vdW-DF-cx gives BaCa₃La₂N₄ (Pm, No. 6) (remark: doubtful: it includes the strain energy of another functional's geometry) a mixing energy relative to Ca₂LaN₂ and Ba₂LaN₂ in the R3̄m structure of 8.986 meV per atom.